First-principles data

formula & system & method & remark & result \\
\hline
O dangling bond (backed by two Hf) with F in place of the O near the interface of amorphous HfO2 on monolayer WS2 & 1.5 Å into the a-HfO$_2$ from interface 2 & HSE06+D3(BJ) & one site in one model; not checked against measurements & passivation reaction energy (negative if exothermic) exchanging atoms with F2 molecules and O2 molecules (Fermi level at mid-gap of monolayer WS2) -2.32 eV \\
O dangling bond (backed by two Hf) with F in place of the O near the interface of amorphous HfO2 on monolayer MoS2 & 1.2 Å into the a-HfO$_2$ from interface 2 & HSE06+D3(BJ) & one site in one model; not checked against measurements & passivation reaction energy (negative if exothermic) exchanging atoms with F2 molecules and O2 molecules (Fermi level at mid-gap of monolayer MoS2) -2.61 eV \\